Simulation summary

| crystal | case | theory | remark | result |
|---|---|---|---|---|
| (101)-oriented alpha-cristobalite SiO2 with a silanol number of 4.9 OH/nm2 (all single silanols) | reaction O-SiH3* + iPrOH → O-SiH2(OiPr)* + H2 (co-reactant's ligand exchange; following O-H* + SiH3(NiPr2) → O-SiH3* + HNiPr2; the grafted Si is bonded to one O of the surface), in-plane supercell area of 1.63 nm² | transition-state theory on HSE06-D3(BJ)//r2SCAN+rVV10 with a CCSD(T) cluster correction | r2SCAN+rVV10 missed its lab check on barriers; a higher saddle may lie on the way | log10 of the rate of crossing the barrier in s⁻¹ (from the gas at 1 Torr, per free site, 100 °C) -10.2; log10 of the rate of crossing the barrier in s⁻¹ (from the gas at 1 Torr, per free site, 200 °C) -8.2; log10 of the rate of crossing the barrier in s⁻¹ (from the gas at 1 Torr, per free site, 300 °C) -6.9; log10 of the rate of crossing the barrier in s⁻¹ (from the gas at 1 Torr, per free site, 400 °C) -6.0; log10 of the rate constant of crossing the barrier in s⁻¹ (from the adsorbed state, 100 °C) -9.0; log10 of the rate constant of crossing the barrier in s⁻¹ (from the adsorbed state, 200 °C) -4.8 |
| Si(110), with one F on each top Si atom | etch step (*Si)SiF3 + Br(g) → *Si• + SiBrF3(g) (Br• breaking the last Si-Si back bond; once the site has reacted with 2 F2), 1.25 nm² cell | transition-state theory on HSE06-D3(BJ)//r2SCAN+rVV10 with a CCSD(T) cluster correction | this method missed its lab check on barriers; a lower path may exist; semilocal DFT tends to lower or remove radicals' barriers; without the halogen atom's spin-orbit coupling | log10 of the rate of crossing the barrier in s⁻¹ (from the gas at 1 Torr, per free site, 25 °C) -7.2; log10 of the rate of crossing the barrier in s⁻¹ (from the gas at 1 Torr, per free site, 250 °C) -2.3; log10 of the rate of crossing the barrier in s⁻¹ (from the gas at 1 Torr, per free site, 600 °C) 0.3 |
| otherwise H-covered Ge(001)-2×1 | reaction GeCl4(g) → GeCl3* + Cl* (dissociative adsorption) at the two atoms of one dimer (bare Ge and bare Ge), 2.56 nm² cell | transition-state theory on RPBE//r2SCAN+rVV10 | r2SCAN+rVV10 missed its lab check on barriers | log10 of the rate of crossing the barrier in s⁻¹ (from the gas at 1 Torr, per free site, 300 °C) -3.2; log10 of the rate of crossing the barrier in s⁻¹ (from the gas at 1 Torr, per free site, 400 °C) -2.5; log10 of the rate of crossing the barrier in s⁻¹ (from the gas at 1 Torr, per free site, 500 °C) -1.9 |
| hydroxylated α-Al2O3(0001) with 15.3 bridging OH per nm² | reaction O-H* + SiBr4 → O-SiBr3* + HBr (first ligand exchange), in-plane supercell area of 1.37 nm² | transition-state theory on RPBE//r2SCAN+rVV10 | r2SCAN+rVV10 missed its lab check on barriers | log10 of the rate of crossing the barrier in s⁻¹ (from the gas at 1 Torr, per free site, 100 °C) -21.4; log10 of the rate of crossing the barrier in s⁻¹ (from the gas at 1 Torr, per free site, 200 °C) -16.7; log10 of the rate of crossing the barrier in s⁻¹ (from the gas at 1 Torr, per free site, 300 °C) -13.6; log10 of the rate of crossing the barrier in s⁻¹ (from the gas at 1 Torr, per free site, 400 °C) -11.4 |
| amorphous Si3N4 with 4.3 NH2 and 4.3 NH per nm² | reaction N-H* + InMe3 → N-InMe2* + CH4 (first ligand exchange), in-plane supercell area of 1.16 nm² | transition-state theory on RPBE//r2SCAN+rVV10 | r2SCAN+rVV10 missed its lab check on barriers; its edge-sharing tetrahedra may be unusually reactive; one patch of a glass that a learned potential made | log10 of the rate of crossing the barrier in s⁻¹ (from the gas at 1 Torr, per free site, 200 °C) -10.4; log10 of the rate of crossing the barrier in s⁻¹ (from the gas at 1 Torr, per free site, 300 °C) -8.5; log10 of the rate of crossing the barrier in s⁻¹ (from the gas at 1 Torr, per free site, 400 °C) -7.2 |
| 4H-SiC(0001), with one OH on each top Si atom | reaction O-H* + WF6 → O-WF5* + HF (first ligand exchange), 0.98 nm² cell | transition-state theory on rev-vdW-DF2//r2SCAN+rVV10 | r2SCAN+rVV10 missed its lab check on barriers; a lower path may exist; on the hexagonally stacked one of this polytype's two terraces | log10 of the rate of crossing the barrier in s⁻¹ (from the gas at 1 Torr, per free site, 100 °C) -9.9; log10 of the rate of crossing the barrier in s⁻¹ (from the gas at 1 Torr, per free site, 200 °C) -7.9; log10 of the rate of crossing the barrier in s⁻¹ (from the gas at 1 Torr, per free site, 300 °C) -6.5; log10 of the rate of crossing the barrier in s⁻¹ (from the gas at 1 Torr, per free site, 400 °C) -5.5; log10 of the rate constant of crossing the barrier in s⁻¹ (from the adsorbed state, 100 °C) -1.3; log10 of the rate constant of crossing the barrier in s⁻¹ (from the adsorbed state, 200 °C) 1.2 |